monoclinic K₄PH [C2/c]
functional: HSE06
calculated band gap E_g: 1.20 eV

monoclinic CoGeOS [P2₁/m]
functional: r2SCAN+rVV10 shifted to the HSE06 gap
calculated absorption threshold measured from the band-gap energy: 0.31 eV
direct-transition absorption onset at α = 10 × 10⁴ cm⁻¹: 1.42 eV
absorption coefficient at 589 nm from direct transitions: 33 per μm
η_max of an ideal 0.5 μm thick solar cell (direct transitions only): 22.4 %

monoclinic K₃LuF₆ [C2/m]
functional: r2SCAN shifted to the HSE06 gap
direct-transition absorption onset at α = 1 × 10⁴ cm⁻¹: 8.40 eV
calculated absorption threshold measured from the band-gap energy: 0.15 eV
direct-transition absorption onset at α = 10 × 10⁴ cm⁻¹: 10.43 eV
absorption coefficient at 589 nm from direct transitions: 0.00 per μm
η_max of an ideal 0.5 μm thick solar cell (direct transitions only): 0.0 %

orthorhombic Ti₄V₃Mn₅ [Amm2]
functional: r²SCAN
logarithmic volume derivative of the magnetic moment: 2.57
bulk modulus −V(∂P/∂V): 109 GPa

orthorhombic La₃SbN [Cmmm]
functional: r2SCAN+rVV10
bulk resistivity times mean free path along the axis where the product is largest: 41.1 ×10⁻¹⁶ Ω m²

monoclinic Li₂CuNiF₆ [P2₁/c]
functional: r2SCAN+U
magnitude of e²qQ/h at the Cu site: 122 MHz
highest Cu NQR frequency: 62.1 MHz
electric field gradient V_zz at Ni: -1.87 ×10²¹ V/m²
EFG asymmetry parameter η at the Ni site: 0.05
magnitude of e²qQ/h at the Ni site: 7.31 MHz
highest Ni NQR frequency: 3.66 MHz

tetragonal CeCuOS [P4/nmm]
functional: r²SCAN
K/μ: 2.09
longitudinal speed of sound: 4.76 km/s
transverse acoustic velocity: 2.57 km/s
Debye-averaged speed of sound: 2.87 km/s
Θ_D: 336 K
minimum lattice thermal conductivity: 0.85 W/m·K

C10H11N3O3 [Cc]
functional: r2SCAN+rVV10
distance to the convex hull: 288 meV per atom
cohesive energy of the solid: 4.84 eV atom⁻¹
ρ_calc: 1.54 g/cm^3

monoclinic La₄RuZn₂ [C2/m]
functional: r²SCAN
volume per atom: 28.0 Å3/atom

orthorhombic LaYAlGe [Amm2]
functional: r²SCAN
optical dielectric constant (real part, 633 nm): 6.0
absorptive part ε_2 of the complex permittivity for 633 nm light: 16

rhombohedral La₂Rh₃Ge [R-3m]
functional: r²SCAN
G: 35.8 GPa
Young's modulus: 98.3 GPa
Poisson ratio: 0.37
ρ_calc: 9.61 g/cm^3
bulk modulus −V(∂P/∂V): 126 GPa
Ranganathan–Ostoja-Starzewski anisotropy index: 3.5

tetragonal TiNb₅Ir₂ [P-4m2]
functional: r²SCAN
volume per atom: 16.8 Å3/atom